DFT results

We ran r²SCAN on RhIrCu [P4/nmm] and found that its Im ε_inter at ħω = 0.5 eV is 132, its Im ε_inter at ħω = 0.75 eV is 96, its Im ε_inter at ħω = 1 eV is 83, its Im ε_inter at ħω = 1.25 eV is 59, its Im ε_inter at ħω = 1.5 eV is 46 and its Im ε_inter at ħω = 2 eV is 30. When Cs2RbPaO4 [P2/m] is calculated with r²SCAN, the per-atom electron population of the occupied Pa(5f) states is 1.5, the protactinium 5f band centre (filled states only, valence band top at zero) is -1.32 eV, the per-atom electron population of the occupied O(2p) states is 4.9 and the oxygen 2p band centre (filled states only, valence band top at zero) is -1.63 eV. We ran r²SCAN on Sc8As3Te4S [R-3m] and found that its elastic stiffness C11 is 145 GPa, its elastic stiffness C12 is 39.1 GPa, its elastic stiffness C13 is 51.5 GPa, its elastic stiffness C33 is 136 GPa, its elastic stiffness C44 is 62.2 GPa and its elastic stiffness C14 is -17.1 GPa. When TlAlSiO4 [Pnma] is calculated with r²SCAN, the electron band mass is 0.54 m₀. We ran r²SCAN on Nb2MnFe3 [P63/mmc] and found that its d ln μ/d ln V of the magnetic moment μ is 1.46 and its hydrostatic bulk modulus is 163 GPa. We ran r²SCAN on La3SbO7 [Cmcm] and found that its bulk modulus is 129 GPa. We ran r2SCAN+U on SrBiMn2O6 [Cm] (remark: metallic, and in good metals electrons carry most of the heat) and found that its bulk-to-shear modulus ratio is 1.88, its longitudinal wave velocity is 5.84 km/s, its S-wave velocity VS is 3.26 km/s, its Debye sound velocity vD is 3.63 km/s, its TD is 475 K and its κph,min is 1.3 W/m-K. When Ca2RhAu3Ge4 [P-4m2] is calculated with r²SCAN, the reflectivity for light of wavelength 450 nm is 43 %, the reflectivity for light of wavelength 550 nm is 49 %, the reflectivity for light of wavelength 633 nm is 61 % and the reflectivity for light of wavelength 650 nm is 63 %.